{"compound": "InAsTe3", "space_group": "R3m", "method": "DFT-r2SCAN", "electronic permittivity by r2SCAN": 27.45}